{"compound": "RhInSn3", "space_group": "#12", "method": "DFT-r2SCAN", "remark": "metallic, and in good metals electrons carry most of the heat", "K/μ": 2.34, "longitudinal wave velocity [km/s]": 3.90, "transverse speed of sound [km/s]": 2.03, "average sound speed v_avg [km/s]": 2.28, "Debye temp. [K]": 236, "κ_L,min [W/(m K)]": 0.54}
{"compound": "BaTeO4", "space_group": "#88", "method": "DFT-r2SCAN", "K/μ": 2.39, "longitudinal wave velocity [km/s]": 4.28, "transverse speed of sound [km/s]": 2.22, "average sound speed v_avg [km/s]": 2.48, "Debye temp. [K]": 287, "κ_L,min [W/(m K)]": 0.73}
{"compound": "Li3AlMo2O6(AsO4)2", "space_group": "P-1", "method": "DFT-r2SCAN", "K/μ": 1.78, "longitudinal wave velocity [km/s]": 6.02, "transverse speed of sound [km/s]": 3.41, "average sound speed v_avg [km/s]": 3.79, "Debye temp. [K]": 506, "κ_L,min [W/(m K)]": 1.4}
{"compound": "RbTl5Br6", "space_group": "#12", "method": "r2SCAN+rVV10", "K/μ": 3.13, "longitudinal wave velocity [km/s]": 2.23, "transverse speed of sound [km/s]": 1.06, "average sound speed v_avg [km/s]": 1.19, "Debye temp. [K]": 106, "κ_L,min [W/(m K)]": 0.22}
{"compound": "AgAuZn", "space_group": "#194", "method": "DFT-r2SCAN", "remark": "metallic, and in good metals electrons carry most of the heat", "K/μ": 4.37, "longitudinal wave velocity [km/s]": 3.52, "transverse speed of sound [km/s]": 1.47, "average sound speed v_avg [km/s]": 1.67, "Debye temp. [K]": 195, "κ_L,min [W/(m K)]": 0.56}
{"compound": "LaBiO2S", "space_group": "#11", "method": "DFT-r2SCAN", "K/μ": 2.65, "longitudinal wave velocity [km/s]": 4.07, "transverse speed of sound [km/s]": 2.04, "average sound speed v_avg [km/s]": 2.29, "Debye temp. [K]": 250, "κ_L,min [W/(m K)]": 0.61}
{"compound": "Rh2HfSi", "space_group": "#63", "method": "DFT-r2SCAN", "remark": "metallic, and in good metals electrons carry most of the heat", "K/μ": 3.21, "longitudinal wave velocity [km/s]": 5.22, "transverse speed of sound [km/s]": 2.45, "average sound speed v_avg [km/s]": 2.76, "Debye temp. [K]": 332, "κ_L,min [W/(m K)]": 0.92}
{"compound": "MgPt2Al2", "space_group": "#59", "method": "DFT-r2SCAN", "remark": "metallic, and in good metals electrons carry most of the heat", "K/μ": 3.66, "longitudinal wave velocity [km/s]": 4.37, "transverse speed of sound [km/s]": 1.96, "average sound speed v_avg [km/s]": 2.21, "Debye temp. [K]": 258, "κ_L,min [W/(m K)]": 0.71}
{"compound": "ZnCrO4", "space_group": "#14", "method": "DFT-r2SCAN", "K/μ": 1.98, "longitudinal wave velocity [km/s]": 4.50, "transverse speed of sound [km/s]": 2.47, "average sound speed v_avg [km/s]": 2.75, "Debye temp. [K]": 351, "κ_L,min [W/(m K)]": 0.96}
{"compound": "Mg2Al3B10", "space_group": "P6/mmm", "method": "DFT-r2SCAN", "remark": "metallic, and in good metals electrons carry most of the heat", "K/μ": 1.46, "longitudinal wave velocity [km/s]": 10.8, "transverse speed of sound [km/s]": 6.48, "average sound speed v_avg [km/s]": 7.17, "Debye temp. [K]": 1034, "κ_L,min [W/(m K)]": 3.1}
{"compound": "Ca2YPt4Ga3", "space_group": "#115", "method": "DFT-r2SCAN", "remark": "metallic, and in good metals electrons carry most of the heat", "K/μ": 3.79, "longitudinal wave velocity [km/s]": 3.78, "transverse speed of sound [km/s]": 1.67, "average sound speed v_avg [km/s]": 1.88, "Debye temp. [K]": 206, "κ_L,min [W/(m K)]": 0.54}
{"compound": "Y5CTe4", "space_group": "I4", "method": "r2SCAN+rVV10", "remark": "metallic, and in good metals electrons carry most of the heat", "K/μ": 1.95, "longitudinal wave velocity [km/s]": 4.21, "transverse speed of sound [km/s]": 2.32, "average sound speed v_avg [km/s]": 2.59, "Debye temp. [K]": 258, "κ_L,min [W/(m K)]": 0.55}
{"compound": "Ca2AuGa3Al4", "space_group": "#115", "method": "DFT-r2SCAN", "remark": "metallic, and in good metals electrons carry most of the heat", "K/μ": 1.99, "longitudinal wave velocity [km/s]": 4.84, "transverse speed of sound [km/s]": 2.65, "average sound speed v_avg [km/s]": 2.96, "Debye temp. [K]": 325, "κ_L,min [W/(m K)]": 0.77}
{"compound": "Hf3Ni2Si3", "space_group": "#63", "method": "DFT-r2SCAN", "remark": "metallic, and in good metals electrons carry most of the heat", "K/μ": 1.76, "longitudinal wave velocity [km/s]": 5.57, "transverse speed of sound [km/s]": 3.17, "average sound speed v_avg [km/s]": 3.52, "Debye temp. [K]": 425, "κ_L,min [W/(m K)]": 1.1}
{"compound": "Ca2RhH5", "space_group": "#107", "method": "DFT-r2SCAN", "K/μ": 1.36, "longitudinal wave velocity [km/s]": 5.60, "transverse speed of sound [km/s]": 3.41, "average sound speed v_avg [km/s]": 3.77, "Debye temp. [K]": 495, "κ_L,min [W/(m K)]": 1.3}
{"compound": "YCu4Si2", "space_group": "#65", "method": "DFT-r2SCAN", "remark": "metallic, and in good metals electrons carry most of the heat", "K/μ": 1.94, "longitudinal wave velocity [km/s]": 5.81, "transverse speed of sound [km/s]": 3.21, "average sound speed v_avg [km/s]": 3.58, "Debye temp. [K]": 437, "κ_L,min [W/(m K)]": 1.1}